crystal	system	method	remark	result
the reaction Ru(acac)2(CO)2* → Ru(acac)(CO)2* + acac* on Ru(10-15) precovered with 5.9 NH per nm²	1.69 nm² cell, acac: acetylacetonate	harmonic transition-state theory on rev-vdW-DF2	this method missed its lab check on clean surfaces' barriers; the layer rearranges into a higher form than its reference, and a lower one may exist; the search may have missed a lower arrangement of the layer; DFT didn't follow the whole path; may be too fast, as any rise to the separated fragments isn't counted	log10 of the forward rate constant in s⁻¹ (200 °C) -2.5; log10 of the forward rate constant in s⁻¹ (300 °C) 0.6; log10 of the forward rate constant in s⁻¹ (400 °C) 2.8; log10 of the reaction probability per collision from the gas (300 °C, if the layer doesn't block it) -0.7
reaction Ir(C2H4)2(acac)* → Ir(CH3C(O)CC(CH3)O)(C2H4)2* + H* on Ir(111) precovered with 15.5 Zn per nm²	1.61 nm² cell, acac: acetylacetonate	harmonic transition-state theory on optB88-vdW//rev-vdW-DF2	the same calculation in rev-vdW-DF2 missed its lab check on clean surfaces' barriers; the barrier may be far too high, as the path may not begin at the reactant's lowest pose; may be too fast, as any rise to the separated fragments isn't counted	log10 of the forward rate constant in s⁻¹ (200 °C) -3.4; log10 of the forward rate constant in s⁻¹ (300 °C) -0.7; log10 of the forward rate constant in s⁻¹ (400 °C) 1.3; log10 of the reaction probability per collision from the gas (300 °C) -10.0
the reaction AlF3* → AlF2* + F* on Rh(100)	-	harmonic transition-state theory on RPBE//rev-vdW-DF2	-	log10 of the forward rate constant in s⁻¹ (200 °C) 2.8; log10 of the forward rate constant in s⁻¹ (300 °C) 4.5; log10 of the forward rate constant in s⁻¹ (400 °C) 5.8; log10 of the backward rate constant in s⁻¹ (300 °C, per site at unit coverages) 11.1; log10 of the reaction probability per collision from the gas (300 °C) -5.7
AlH(N(CH3)2)(ads) → AlH(ads) + N(CH3)2(ads) on RuAl(110) (Al/Ru-terminated)	-	harmonic transition-state theory on rev-vdW-DF2	this method missed its lab check on barriers	log10 of the forward rate constant in s⁻¹ (200 °C) 1.1; log10 of the forward rate constant in s⁻¹ (300 °C) 2.9; log10 of the forward rate constant in s⁻¹ (400 °C) 4.1; log10 of the backward rate constant in s⁻¹ (300 °C, per site at unit coverages) 9.8
the reaction Mo(C6H6)(CO)3* → Mo(CO)3* + C6H6* on Mo(110) precovered with 9.1 CO per nm²	1.75 nm² cell	harmonic transition-state theory on optB88-vdW//rev-vdW-DF2	the same calculation in rev-vdW-DF2 missed its lab check on clean surfaces' barriers; only an estimate, as no saddle converged; may be too fast, as any rise to the separated fragments isn't counted	log10 of the forward rate constant in s⁻¹ (200 °C) -46.5; log10 of the forward rate constant in s⁻¹ (300 °C) -36.1; log10 of the forward rate constant in s⁻¹ (400 °C) -28.8; log10 of the reaction probability per collision from the gas (300 °C, if the layer doesn't block it) -16.7
the reaction Al(CH3CH(CH2)CH3)2* → Al(CH3CH(CH2)CH3)* + CH3CH(CH2)CH3* on Al/Cu-terminated θ-CuAl2(101)	-	harmonic transition-state theory on r²SCAN+rVV10//rev-vdW-DF2	the same calculation in rev-vdW-DF2 missed its lab check on barriers	log10 of the forward rate constant in s⁻¹ (200 °C) 8.9; log10 of the forward rate constant in s⁻¹ (300 °C) 9.6; log10 of the forward rate constant in s⁻¹ (400 °C) 10.0; log10 of the backward rate constant in s⁻¹ (300 °C, per site at unit coverages) 7.5
CH3CNHCH2(ads) → CH3CNHCH(ads) + H(ads) on CoSi2(110) with mixed Co/Si termination	-	harmonic transition-state theory on RPBE//rev-vdW-DF2	-	log10 of the forward rate constant in s⁻¹ (200 °C) 7.3; log10 of the forward rate constant in s⁻¹ (300 °C) 8.4; log10 of the forward rate constant in s⁻¹ (400 °C) 9.2; log10 of the backward rate constant in s⁻¹ (300 °C, per site at unit coverages) 9.6
hydrogen loss from adsorbed CCHCHCHCC (CCHCHCHCC* → CCCHCHCC* + H*) on the Si/Ti-terminated C54-TiSi2(131) slab with bulk axes a < b < c	-	harmonic transition-state theory on rev-vdW-DF2	this method missed its lab check on barriers; the surface itself rearranges; a much lower path may exist	log10 of the forward rate constant in s⁻¹ (200 °C) -0.4; log10 of the forward rate constant in s⁻¹ (300 °C) 2.0; log10 of the forward rate constant in s⁻¹ (400 °C) 3.7; log10 of the backward rate constant in s⁻¹ (300 °C, per site at unit coverages) 2.9
surface reaction Hf(NH3)F(ads) → Hf(NH2)(HF)(ads) on HfN(100) with Hf/N termination	-	harmonic transition-state theory on rev-vdW-DF2	this method missed its lab check on barriers; probably too high; no saddle, and the path may rise further; a reactant or product has no intact minimum	log10 of the forward rate constant in s⁻¹ (200 °C) -9.8; log10 of the forward rate constant in s⁻¹ (300 °C) -5.4; log10 of the forward rate constant in s⁻¹ (400 °C) -2.4
reaction MoHCp2* → MoH(Cp)* + (Cp)* on Mo/Si-terminated tetragonal MoSi2(110)	-	harmonic transition-state theory on r²SCAN+rVV10//rev-vdW-DF2	the same calculation in rev-vdW-DF2 missed its lab check on barriers	log10 of the forward rate constant in s⁻¹ (200 °C) 7.6; log10 of the forward rate constant in s⁻¹ (300 °C) 8.6; log10 of the forward rate constant in s⁻¹ (400 °C) 9.3; log10 of the backward rate constant in s⁻¹ (300 °C, per site at unit coverages) 2.3
the reaction Ni(tmeda)(C2H5)Cl* + H* → Ni(tmeda)Cl* + C2H6* on Al-terminated NiAl(100)	tmeda: tetramethylethylenediamine	harmonic transition-state theory on RPBE//rev-vdW-DF2	a bond is so stretched that an adsorbate may be little more than its pieces; a pose with a barely broken bond is lower; an earlier saddle may be higher	log10 of the forward rate constant in s⁻¹ (200 °C, per site at unit coverages) 11.1; log10 of the forward rate constant in s⁻¹ (300 °C, per site at unit coverages) 11.3; log10 of the forward rate constant in s⁻¹ (400 °C, per site at unit coverages) 11.4
AlFI3* → AlFI2* + I* on D0₂₃-ZrAl3(110), Al-terminated	-	harmonic transition-state theory on RPBE//rev-vdW-DF2	-	log10 of the forward rate constant in s⁻¹ (200 °C) 7.2; log10 of the forward rate constant in s⁻¹ (300 °C) 8.1; log10 of the forward rate constant in s⁻¹ (400 °C) 8.8; log10 of the backward rate constant in s⁻¹ (300 °C, per site at unit coverages) -1.1